DFT results

compound	space group	case	method	shortest C-Al distance [Å]	shortest C-N distance [Å]	shortest C-Ti distance [Å]	distance of C from the nearest ideal N site [Å]	length of C's hop [Å]
TiAlN₂	#141	migration of the C interstitial, at rest C takes a site of N and pushes that atom out, at the highest saddle for diffusion within the (001) plane, C next to 2 Al and 2 N and 4 Ti	DFT-r2SCAN	1.84	1.86	2.37	1.40	1.84